Simulation summary

According to r2SCAN+rVV10, wurtzite ZnO co-doped with Na (16.7% of cation sites) and Ga (16.7% of cation sites) (unstressed, disorder represented by a single Zn32Na8Ga8O48 quasirandom cell) (remark: not checked against measurements) has a unit-cell parameter a of 3.274 angstrom and a unit-cell parameter c of 5.221 angstrom.

At the ωB97M-V/SMD//B3LYP-D4 level, F⁻-mediated splitting of SiH2(OH)-GeH3 (SiGe model cluster) at its Si–Ge bond under aqueous conditions (associative attack at 1 molar etchant, with 3 more water molecules included explicitly) (remark: this method missed its lab check; no saddle was found, so a constrained structure stands in for it) shows a first transition-state free energy referenced to the reactants at infinite separation (silicon–fluorine bond formation, 25 °C) of 46.7 kJ mol⁻¹.

At the CCSD(T)//ωB97X-D3(BJ) level, the gas-phase dissociation Al(OEt) → Al + OEt (remark: not checked against measurements; a structure keeps a stray imaginary mode) shows a bond dissociation energy at 0 K of 5.07 eV.

At the PBE0-D3(BJ)//ωB97X-D3(BJ) level, gaseous W(O)H2 (name: dihydridooxotungsten) (remark: the singlet is spin-contaminated, so the true gap is probably about twice this) shows a ΔE(triplet → singlet) excluding zero-point energy of 0.36 eV.

According to r2SCAN meta-GGA, a stack of nitrided SiO2 on the polar faces of 4H-SiC (interface 2, the C face, (000-1), of 4H-SiC against nitrided SiO2) (remark: one small model of the interface; the same calculation in HSE06 missed its lab check) has a valence band offset (VBM of 4H-SiC less that of amorphous SiO2) of 1.84 eV and a conduction band offset (CBM of amorphous SiO2 less that of 4H-SiC) of 1.92 eV.

According to r2SCAN+rVV10, the reaction [C5H7O2]* + MoCp2H2 → H* + [C5H7O2]MoH(C5H5)2 (MoCp2H2 = bis(cyclopentadienyl)dihydridomolybdenum) at a full inhibitor layer of acetylacetone (enol) (bound by Hacac + NH2* → C5H7O2* + NH3; 3.4 per nm²) on amorphous Si3N4 with surface densities of 4.3 NH2 and 4.3 NH per nm² (surface cell area 1.16 nm²) (remark: not checked against measurements; a structure isn't fully relaxed; from a constrained structure, not a true saddle; its edge-sharing tetrahedra may be unusually reactive; one patch of a glass that a learned potential made; the slab has a lower form) has an apparent barrier (transition state vs. separated reactants) of 5.70 eV and a transition-state energy relative to the adsorbed state of 6.38 eV.

According to LAK on r2SCAN geometries, a Ga atom (bonded to 4 O; 3.37 Å from the defect) at an O vacancy holding one H (charge -1; as H on metal; the missing O was bonded to 1 In and 2 Ga; nearest metals Ga at 2.0 Å, In at 2.1 Å, Ga at 2.2 Å, Ga at 2.6 Å and Ga at 3.4 Å) in non-crystalline In–Ga–Zn oxide with [In]:[Ga]:[Zn] = 2:3:1 (remark: such values missed their lab check; a learned potential made the glass; it may ionize in a larger cell; metals trap two of the electrons, and in HSE06 such forms are almost never as stable as charge +1) has a ⁷¹Ga NMR quadrupolar coupling parameter C_Q of -9.0 MHz.

According to r2SCAN with a full core hole, an O atom (neighbours Ga at 1.84 Å (which has 4 O), Zn at 2.00 Å (4 O), In at 2.11 Å (5 O)) in amorphous InGaZnO4 generated with a cooling rate of 270 K/ps (quenched structure 1, no defects, broadening of 1 eV, energy axis shifted so the ZnO peak matches experiment) (remark: not checked against measurements; a learned potential made the glass) has an absolute height of the 1st of 3 peaks in the oxygen K-edge absorption spectrum of 0.95 Mb, a X-ray absorption cross-section σ at the 2nd of 3 O K-edge peaks of 0.86 Mb and a maximum cross-section of the 3rd of 3 peaks in the O K-edge absorption spectrum of 0.49 Mb.

According to r2SCAN+rVV10//rev-vdW-DF2, Co(acac)3 adsorbed on Si-terminated CoSi2(111) (acac: acetylacetonate) (remark: the same calculation in rev-vdW-DF2 missed its lab check) has an adsorption energy E_ads (negative = bound) of -1.28 eV and an E_f (vs. Co(s), CH4(g), H2O(g), H2(g)) of 16.41 eV.

At the r2SCAN with spin–orbit coupling level, Mg2Cu (Fddd) (with a the shortest axis and c the longest) (remark: not checked against measurements) shows a SF, summed over both spins of 21.7 Å⁻², a vF (Fermi-surface average) of 9.42 ×10⁵ m/s and a density of states at the Fermi level of 0.276 states/(eV atom).

According to B2GP-PLYP-D3(BJ)//ωB97X-D3(BJ), the gas-phase dissociative electron attachment e⁻ + AlH3(NHMe2) → AlH2(NHMe2) + H⁻ (remark: not checked against measurements) has a thermochemical onset at 0 K of 3.17 eV.

At the r2SCAN meta-GGA level, a Si dangling bond (backed by two Si and one O) near the interface of SiO2 on Si0.75Ge0.25(001) strained to Si (0.7 Å into the Si0.75Ge0.25 from interface 2, total charge -1, reaction: Si-H → H in one of that atom's back bonds) (remark: one path at one site in one model; a carrier stays in the bands, so the reacting atoms have another charge; the same calculation in HSE06 missed its lab check) shows a barrier for the forward reaction of 1.85 eV, an activation energy of the reverse reaction of 0.05 eV and an energy difference between final and initial states, E_f − Ei of 1.80 eV.

According to HSE06 (partly with r2SCAN force constants) + T-matrix and Boltzmann transport, a Ga_{C} center in 4H-carborundum (4H polytype, hexagonal carbon site, q = +1, 2 unpaired spins, without phonon-carrier scattering, orientation-averaged) (remark: the same calculation in r2SCAN missed its lab check on dopants that give free carriers; the defect's scattering is probably a little low; leaves out scattering by the defect's spin or reorientation; from a small supercell, whose images affect the defect strongly) has a lattice thermal conductivity at 300 K for a defect concentration of 1 × 10¹⁷ cm⁻³ of 465 W m-1 K-1, a κph (T = 300 K, n_def = 1 × 10¹⁸ cm⁻³) of 426 W m-1 K-1, a phonon thermal conductivity at 300 K and a defect density of 1 × 10¹⁹ cm⁻³ of 305 W m-1 K-1 and a lattice thermal conductivity at 300 K for a defect concentration of 1 × 10²⁰ cm⁻³ of 146 W m-1 K-1.

At the r2SCAN+rVV10 level, an inhibitor layer of trimethoxy(propyl)silane (bound by Si(nPr)(OMe)3 → SiC5H13O2* + CH2O* + ½ H2) on pristine W(110) (surface cell area 1.48 nm²) (remark: this method missed its lab check on layers' densities and losses; its electronic state is in doubt) shows a reaction energy per added molecule from 2 to 2.7 per nm² of 1.09 eV.

According to r2SCAN+rVV10//rev-vdW-DF2, CH3CH2CH3 adsorbed on the Rh (211) facet (remark: the same calculation in rev-vdW-DF2 missed its lab check; the slab's lower magnetic state isn't used) has an adsorption energy E_ads (negative = bound) of -0.76 eV and a formation energy referenced to gas-phase CH4 and H2 of 0.75 eV.

According to ωB97X-D3(BJ), gaseous Sb(SH) (name: (sulfanyl)antimony) has a net Hirshfeld charge on the Sb atom of 0.11 e, a Hirshfeld charge q(SH) of -0.11 e, a Hirshfeld spin population ρ_spin(Sb) of 1.80 and a Hirshfeld spin population on the sulfanyl ligand of 0.20.

According to HSE06-D3(BJ)//r2SCAN+rVV10, the etch step (*Si)2(*SiH)SiF + HF(g) + HF(g) → (*Si)2SiF2 + *SiH2 + HF(g) (HF breaking the Si-Si dimer bond, with a second HF as the proton's relay) on H-terminated Si(100)-(2×1), one H per dimer atom (1.18 nm² supercell) (remark: r2SCAN+rVV10 missed its lab check on barriers; other bonds change too) has an Ea,rev (from the adsorbed products) of 0.71 eV.

According to r2SCAN+rVV10, HNMe2 adsorbed on bare MgO(100) (coverage 0.71 per nm², intact) has a slab deformation energy of 0.10 eV, an E(adsorbate in adsorbed geometry) − E(relaxed free adsorbate) of 0.01 eV, an interaction energy of the deformed adsorbate and surface of -0.96 eV and a nonlocal correlation contribution to the adsorption energy (dispersion) of -0.23 eV.

According to rev-vdW-DF2, SiClOH adsorbate on the silicon-terminated (112) face of tetragonal-phase WSi2 has a total net Bader charge summed over the adsorbate atoms of 0.00 e, an adsorbate-induced work function change, one adsorbate per 1.24 nm² of -0.12 eV and a highest harmonic vibrational frequency of the adsorbate of 3696 cm⁻¹.

According to LAK on r2SCAN geometries, an O atom (bonded to 1 In, 1 Ga and 1 Zn; 2.93 Å from the defect) at an O vacancy holding one H (charge -1; as H on metal; the missing O was bonded to 1 In, 1 Ga and 1 Zn; nearest metals Zn at 1.8 Å, In at 1.8 Å, In at 2.8 Å, In at 2.9 Å and Ga at 3.1 Å) in non-crystalline In–Ga–Zn oxide with [In]:[Ga]:[Zn] = 4:2:3 (remark: such values missed their lab check; a learned potential made the glass; metals trap two of the electrons, and in HSE06 such forms are almost never as stable as charge +1) has a ¹⁷O quadrupolar coupling constant C_Q of 5.58 MHz.

According to rev-vdW-DF2, the reaction Ta(NH)Br* → TaNBr* + H* on N-terminated ε-TaN(10-11) (remark: this method puts whole depositions too far uphill) has a ΔrE for separately adsorbed species of -0.70 eV.

At the HSE06 + Boltzmann transport with a constant relaxation time level, orthorhombic AuCaSn (No. 44) (r2SCAN-relaxed structure, a < b < c) (remark: the same calculation in r2SCAN missed its lab check on Hall coefficients for a constant mean free path; a component's sign depends on the scattering that is assumed; so anisotropic that a polycrystal's value can lie far from the mean) shows a 295 K ordinary Hall coeff. (low field, B along a, − for electrons, + for holes) of 3.37 ×10⁻¹⁰ m³/C, an ordinary RH (B ∥ b, B → 0, 295 K) of 32.4 ×10⁻¹⁰ m³/C, an initial slope dρ_H/dB of the ordinary Hall resistivity at 295 K for B ∥ c (negative if electron-like) of 1.88 ×10⁻¹⁰ m³/C and a direction-averaged ordinary low-field Hall coefficient RH at 295 K (negative for electrons) of 12.5 ×10⁻¹⁰ m³/C.

According to r2SCAN+rVV10, the reaction Hf-O + H2O → Hf-OH + H-O of one molecule with one Hf-O bond in HfO2 with an amorphous structure (3 typical bonds, averaged) (remark: barely checked against measurements; a learned potential made the glass; probably about 0.2 eV too low, to judge by coupled cluster on molecules; the search is unsure in glasses with a metal; many such bonds gave no path; at some sites the attacked bond doesn't fully break; at some sites it includes a lasting rearrangement of the glass; at some sites a higher saddle may lie on the way) has a reaction barrier measured from the free molecule and the empty glass of 1.91 eV.

At the ωB97X-D3(BJ) level, gaseous BF3(OH2)⁺ (doublet, in loosely held pieces, cation of: aquatrifluoroboron) shows a minimum interatomic separation between B and F of 1.287 angstrom and a B–O interatomic distance of 3.551 angstrom.